First-principles data

compound  space group  system  theory  remark  electron work function [eV]
InSn3  I4/mmm, no. 139  (100) surface plane, 4.7 Å film  HSE06  doubtful  4.47
NbNiRh  Amm2, no. 38  (010) surface plane, 7.2 Å film  r2SCAN+rVV10  -  4.37
HfSc5Zn6  Cmmm, no. 65  (010) surface plane, 14.0 Å film  mBEEF  -  3.90
CaIn4Zn  Cmcm, no. 63  (110) surface plane, 13.0 Å film  SOGGA  -  3.58
Ir3Si2  P-3m1  (11-20) surface, 6.0 Å film  r2SCAN+SOC  -  5.08
LaPdRuSi2  I-4m2, no. 119  (100) surface plane, 10.3 Å film  r2SCAN+SOC  -  4.01
In2Pd2Sc  P-3m1, no. 164  (0001) surface plane, 5.5 Å film  r2SCAN  -  4.32
AuLa3Zn2  -  slab model of the (110) surface, about 8 Å thick  HSE12s+SOC  -  3.13